First-principles data

KLaBaF₆ (P3)
functional: EV93
calculated minimum direct band gap: 6.480 eV

LiNbO3-type magnesium metasilicate, P = 6 GPa
functional: r²SCAN
calculated minimum direct band gap: 6.923 eV
experiment: MgSiO3 (enstatite, Pbca) at ambient pressure: band gap = 8.8 eV (300 K, normal-incidence specular reflectance)

Mg4SSe2Te (Pmm2)
functional: MS0
calculated minimum direct band gap: 2.787 eV

SrZrN₂ (R3̄m)
functional: PBEsol
calculated minimum direct band gap: 0.658 eV

Al4CN2O (I-42m)
functional: B1WC
calculated minimum direct band gap: 3.587 eV

InAl2GaAs2Sb2 (Pm)
functional: HSE06
calculated minimum direct band gap: 0.697 eV

BaCu2GeS3Se (P1), +2% biaxial strain in the (100) plane
functional: r2SCAN0
calculated minimum direct band gap: 2.936 eV

Sc₂Hf₂O₇ (Fd3̄m)
functional: PBEsol
remark: doubtful: two programs disagree under PBEsol
calculated minimum direct band gap: 1.968 eV

LaAuS₂ (Pmma)
functional: HSE06
calculated minimum direct band gap: 1.282 eV
harmonic average of the effective mass of holes over crystal directions: 0.471 mₑ
modulus of rigidity (Hill average): 25.46 GPa
Young's modulus (Voigt–Reuss–Hill average): 65.55 GPa
VRH Poisson's ratio: 0.287
polycrystalline longitudinal sound velocity: 3.616 km s⁻¹

pyrophyllite dehydroxylate (Al₂Si₄O₁₁), +2.25% (001) biaxial strain, out-of-plane dimension fixed
functional: DD-PBE0
calculated minimum direct band gap: 8.517 eV

c-trizirconium tetranitride (I4̄3d), (001) in-plane biaxial strain of +1%
functional: r²SCAN
calculated minimum direct band gap: 0.955 eV
experiment: unstrained Zr3N4 (cubic (c-Zr3N4), I-43d): band gap = 1.6 eV

ordered Ge₀.₁₂₅Si₀.₈₇₅ (P3m1), (101̄0) in-plane biaxial strain of -0.5%
functional: HSE06
calculated minimum direct band gap: 1.530 eV